Computed values

Crystal  Functional  Remark  Density [g/cm³]  Young's modulus [GPa]  Mean coordination of the cations  Mean bond length [Å]  Formation energy [eV/atom]
a-Al₀.₃₆La₀.₃₂Si₀.₃₂O₀.₉₇N₀.₄₆  r²SCAN+rVV10  a learned potential made the glass  4.325  109.980  4.988  2.105  -2.704